Crystal	Symmetry	Case	Functional	Remark	Result
Cs2LiScCl6	R-3m	Cl vacancy, site 18h at 0.16 0.84 0.46	r2SCAN+rVV10 with HSE06 band edges	-	emission width at 300 K (hole capture at charge 0) 0.57 eV
BaMn2Si2O7	C2/c	(001) surface, ending in MnO over O	r2SCAN+U	-	outer atoms move out from slab middle (O) 0.05 Å; outer atoms move out from slab middle (Mn) -0.22 Å
InGaZnO₄ (IGZO)	P2/m	Hf_In–Va_Ga complex, an ordered alloy	HSE06 hybrid DFT	Hf_In–v_Ga(+3) can rearrange into a lower defect; the host may rearrange around Hf_In–v_Ga(+3); Hf_In–v_Ga can rearrange into a lower defect; shallow levels aren't counted	highest stable charge 3 e
Ga2SiS	I-42d	Si on S's site	HSE06 hybrid DFT	-	transition level above valence band (0/-1) 0.68 eV; transition level below conduction band (0/-1) 1.44 eV; transition level above valence band (-1/-2) 1.01 eV; transition level below conduction band (-1/-2) 1.10 eV